Computed values

According to PW91, an atomically thin sheet of BiSbSe2Te has a calculated lowest direct bandgap of 1.229 eV. According to GW (G₀W₀@PBEsol), AlInN5Y3 [Cm, no. 8] has a calculated lowest direct bandgap of 2.537 eV. At the HSE06 level, Cl6Cs2PbSn [P4/mmm, no. 123] (biaxially strained by +2% in the (001) plane, cell otherwise fixed) shows a calculated lowest direct bandgap of 1.894 eV. At the PBE0@PBE level, ordered Sn0.5Ge0.5O2 [Cmmm, no. 65] (-1% (001) biaxial strain) shows a calculated lowest direct bandgap of 3.612 eV.